Simulation summary

| Crystal | System | Theory | Intrinsic atomic orbital charge on W [e] | Intrinsic atomic orbital charge on the L-lactate ligand [e] | Mean intrinsic atomic orbital charge per oxo ligand [e] | Intrinsic atomic orbital charge on the hydroxide ligand [e] | Intrinsic atomic orbital charge on the water ligand [e] | Intrinsic atomic orbital charge on the most positive H [e] |
|---|---|---|---|---|---|---|---|---|
| [WO2(C3H4O3)(OH)(H2O)]- (solvent: water) | distorted octahedral, singlet, ligand bound by 1 alcohol O and 1 carboxyl O; ligand, in any protonation state: L-lactate | ωB97M-V/SMD//B3LYP-D4 with no outer waters | 2.04 | -1.17 | -0.77 | -0.45 | 0.12 | 0.431 |